compound  space group  system  theory  remark  result
4H-SiC  P63mc  interstitial H next to interstitial O, 4H polytype, charge +1, on the C site with 4 Si at 1.88 to 1.90 Å  r²SCAN  -  Bader charge of C (one atom 0.8 Å from the defect's centre) -0.83 e; Bader charge of Si (one atom 1.6 Å from the defect's centre) 2.82 e; Bader charge of Si (mean over 2 atoms 2.3 Å from the defect's centre) 2.75 e; Bader charge of C (mean over 2 atoms 2.5 Å from the defect's centre) -2.71 e; Bader charge of Si (one atom 2.6 Å from the defect's centre) 2.82 e; Bader charge of C (mean over 3 atoms 3.0 Å from the defect's centre) -2.73 e
free-standing Hf$_{0.5}$Zr$_{0.5}$O$_{2}$ slab (parent phase: polar orthorhombic Pca21, orientation: (111), cation layers: 5)  -  polar axis c, Hf and Zr in alternate planes, with 4 HF taken up on each face per 45 Å² cell  r2SCAN+rVV10  not checked against measurements  spacing between cation layers 1 and 2 (counted from the polarization's positive face) 2.963 Å; spacing between cation layers 2 and 3 (counted from the polarization's positive face) 2.969 Å; spacing between cation layers 3 and 4 (counted from the polarization's positive face) 2.967 Å; spacing between cation layers 4 and 5 (counted from the polarization's positive face) 2.954 Å
interfacial Cl in the Mo(110)/Ti-TiN(111) coincidence interface (Ti-terminated TiN)  -  one solute atom per 0.98 nm², matched at 14:13 surface cells, rotated by 0.8°, TiN strained by 0.2% and -2.7%  PBEsol  the same calculation in r2SCAN missed its lab check; an idealized interface, with no sites tried inside the TiN  Rice-Wang change in the work of separation per solute atom (negative if embrittling) (solute on the Mo fracture surface) -4.37 eV
reaction Al(EtCp)* → Al* + (EtCp)* on Al/Ni-terminated NiAl(110)  -  -  rev-vdW-DF2  this method missed its lab check  activation barrier from the adsorbed reactant 1.77 eV; energy of the transition state relative to the gas-phase reactant -0.78 eV
P substituting for Sc at the Σ11 (113)[1-10] symmetric tilt grain boundary in L12 Al3Sc  -  0.9 solute atoms per nm²  LAK + Landauer transport  the same calculation in r2SCAN missed its lab check on pure metals' clean boundaries; may not be converged  specific resistance added to the clean boundary's -0.24 fΩ m²; specific resistance 1.54 fΩ m²; mean electron reflection probability 46.7 %; Landauer conductance per area 0.3041 ×10¹⁵ S/m²
one W atom on free-standing pristine monolayer 1H-MoTe2  -  -  HSE06+rVV10 on r2SCAN+rVV10 geometries  not checked against measurements; assumes that the spin changes freely  barrier to pass through the sheet from its deepest site 4.98 eV
amorphous HfO2 with 6.7 OH per nm², carrying the product of O-H* + RuCp2 → O-Ru(C5H5)* + CpH  -  reaction Ru(C5H5)* + H2 → RuH(C5H5)* + H* (with that H on an atom that held the fragment), 1.19 nm² cell  ωB97M-V//r2SCAN+rVV10  not checked against measurements; one patch of a glass that a learned potential made  transition-state energy (relative to the separated reactants) 0.57 eV; reaction energy (from the separated reactants to the adsorbed products) 0.45 eV
amorphous In-Ga-Zn-O (In:Ga:Zn = 3:1:1)  -  O atom (bonded to 3 In and 1 Zn; 3.67 Å from the defect) at an O vacancy holding one H (charge +1; as H on metal; the missing O was bonded to 2 In and 2 Zn; nearest metals Zn at 2.0 Å, In at 2.1 Å, In at 2.4 Å, Zn at 2.6 Å and Zn at 3.1 Å)  r²SCAN  such values missed their lab check; a learned potential made the glass  quadrupole coupling C_Q of ¹⁷O -1.94 MHz; field-gradient asymmetry η 0.70
bilayer of α-In2Se3 (fourfold side down) midway between AbBcA BaAcB and AbBcA CbBaC stacking  -  sites lettered from the bottom, anions in capitals  HSE06-D3(BJ) on r2SCAN+rVV10 geometries  not checked against measurements; a layer's own planes slip at some shifts, so it may keep its form only by symmetry; sensitive to the layer spacing, which this method didn't relax  energy relative to AbBcA BaAcB stacking 31.46 meV per unit cell
substitutional molybdenum on an zirconium site in a-Ni$_{50}$Zr$_{50}$  -  mean over sites  PBEsol on r2SCAN geometries  the same calculation in r2SCAN missed its lab check; a learned potential made the glass; only 1 site gave a value; sites were chosen for an easy hop of the host's atom  activation energy of the vacancy hop relative to Zr's own (barrier difference less binding) 0.87 eV
otherwise H-passivated Si(111) surface  -  reaction NH3(g) → NH2* + H* (dissociative adsorption) at two neighbouring top atoms (bare Si and bare Si), 1.15 nm² cell  transition-state theory on HSE06-D3(BJ)//r2SCAN+rVV10  r2SCAN+rVV10 missed its lab check on barriers  log10 of the rate constant of crossing the barrier in s⁻¹ (from the adsorbed state, 400 °C) 9.6; log10 of the rate constant of crossing the barrier in s⁻¹ (from the adsorbed state, 600 °C) 10.3; log10 of the rate constant of crossing the barrier in s⁻¹ (from the adsorbed state, 800 °C) 10.7; log10 of the rate constant of crossing the barrier in s⁻¹ (from the adsorbed state, 1000 °C) 11.0
Ru(0001) (clean surface)  -  reaction HfCp(NMe2)3 → Hf(C5H5)(NMe2)2* + NMe2* (HfCp(NMe2)3 = (cyclopentadienyl)tris(dimethylamido)hafnium) at a full inhibitor layer of 3-hexyne (bound by hexyne → C6H9* + ½ H2; 3.2 per nm²), less one molecule per cell,, 1.57 nm² cell, gas at 10 Pa  transition-state theory on rev-vdW-DF2//r2SCAN+rVV10  not checked against measurements; with estimated vibrations  log10 of the rate constant of the reaction from the adsorbed state in s⁻¹ (250 °C) -16.5